Simulation summary

We ran r²SCAN on an O atom (bonded to 3 Ga; 2.39 Å from the defect) at interstitial H (charge +1; as a hydroxyl; nearest metals Ga at 2.3 Å, Ga at 2.6 Å, Ga at 2.7 Å, Ga at 2.7 Å and Ga at 2.9 Å) in Ga2O3 (amorphous) (remark: such values missed their lab check; a learned potential made the glass) and found that its C_Q (e²qQ/h) of ¹⁷O is 4.59 MHz and its asymmetry parameter of the nuclear quadrupole interaction is 0.64.
When the aqueous-phase H2O2 oxidation of the Si-Si bond in a Si(OH)3-Si(GeH3)3 cluster representing SiGe (stepwise oxidation mechanism, 3 additional explicit waters, etchant concentration 1 mol/L) is calculated with ωB97M-V/C-PCM//B3LYP-D4 (remark: this method missed its lab check; the change with temperature is unreliable), the common logarithm of the transition-state theory (TST) rate per bond per second in 1 molar etchant at 80 °C is -4.7.